Calculated properties

According to r²SCAN, C substituting for N in NaNO2 in Imm2 (25% C) has a net spin moment of the cell of 1 μB and a largest spin moment on one atom of 0.296 μB.
At the GGA-PBEsol level, a thin (110)-oriented layer of IrAl (thickness ≈ 11 Å, Pt substituted for the outermost Al) (remark: doubtful) shows a density of states within about 0.2 eV of the Fermi level of 0.547 states/eV per atom.
According to HSE06@PBE, the M'-YTaO4 (010) surface in P2/c, #13 (5.5 Å thick film) has an ionization energy of 8.87 eV.
According to GGA-PBEsol, Cd_Bi in BiTaN2S in P-6m2, #187 (1-in-6 replacement) has a density of states within about 0.4 eV of the Fermi level of 0.226 states/eV per atom.